Computed values

With DD-PBE0 on HSE06 geometries, we obtain for interstitial Ru in monoclinic HfO2 in P21/c (charge +3, spin 1/2, about Ci symmetry, nucleus: Hf with 7 O at 2.03 to 2.22 Å, 3.83 Å from the atom with the most spin, mean of 2 alike) (remark: hardly checked against measurements for such a metal; the isotropic part lacks core polarization) an A_iso(¹⁷⁷Hf) of 7.39 MHz and a dipolar ¹⁷⁷Hf hyperfine coupling constant T (A∥ = a_iso + 2T) of 0.91 MHz.